First-principles data

Au1 Cu1 Sn1 in I4/mmm, tetragonal, ε$_{biax}$ = +2% in the (001) plane by r2SCAN -> length of lattice vector a 4.203 Å, length of lattice vector c 12.53 Å, density 11.39 g/cm3, average nearest-neighbor distance 2.681 Å, minimum first-shell coordination distance d$_{min}$ of Cu 2.654 Å, longest Cu bond length in the first coordination shell 2.972 Å
Be1 Ge1 Na2 S4 in I$\bar{4}$, tetragonal by PET-OMat-S (machine-learned potential) -> incompressibility 39 GPa
Co1 Fe1 Ta1 Ti1 in F$\bar{4}$3m, cubic by LDA (remark: without LO-TO splitting) -> highest phonon wavenumber at q = 0 (without LO–TO splitting) 257 cm^-1
B6 Sr1 in Pm$\bar{3}$m, cubic by LDA -> volume 10.1 Å³/atom
Co1 La1 O3 in Imma, orthorhombic, at 3 GPa by PBEsol -> longest La bond length in the first coordination shell 2.485 Å, ΔV/V$_0$ -1.528 %
C6H8N2 in P21/c, at 1.5 GPa by evGW0@r2SCAN -> calculated E$_g$^dir 5.638 eV
MgBeMn4Se6 in P3m1 by r2SCAN -> calculated electronic band gap 0.79 eV
Ba1 O8 V3 in C2/m, monoclinic, (001) in-plane biaxial strain of +2%, no out-of-plane cell relaxation by PBEsol+DMFT -> calculated electronic band gap 0.00 eV
Ca1 Ir1 O3 in P6$_3$22, hexagonal by r2SCAN -> length of lattice vector a 5.481 Å, length of lattice vector c 5.192 Å, density 6.892 g/cm3, average nearest-neighbor distance 2.092 Å, minimum first-shell coordination distance d$_{min}$ of Ca 2.367 Å, longest Ca bond length in the first coordination shell 2.367 Å
Cu1 F1 O1 in C2/m, monoclinic by r2SCAN (remark: doubtful) -> density 4.568 g/cm3, average nearest-neighbor distance 1.709 Å, length of lattice vector a 4.263 Å, unit cell dimension b 4.980 Å, length of lattice vector c 6.933 Å, interaxial angle β in the conventional cell 103.2 degrees
Hf3ZrCN2 in R3m, +4.5% uniaxial strain along [11-20] by v2-sregTM -> density of states N(E) averaged over approximately E$_F$ ± 0.2 eV 0.382 states/eV per atom
Ag4 Sn1 in R$\bar{3}$m, rhombohedral by PBEsol -> volume 18.3 Å³/atom
Ag2 Co2 Ru3 in Cm, monoclinic by HSE06 (remark: doubtful: it relaxed to a cell whose proportions differ from the given one's by over 8%) -> net magnetic moment μ 1.34 μB/atom
Zr5NbC5 in C2/m, -0.75% uniaxial strain along [001] by HSE06 -> volume 13.6 Å³/atom
BaAl2ZrO6 in P21/c, at 10 GPa by PBEsol -> calculated E$_g$^dir 3.960 eV
MgZrIrIn in F-43m by mTASK -> hole conductivity effective mass (directional harmonic mean) 0.522 m_0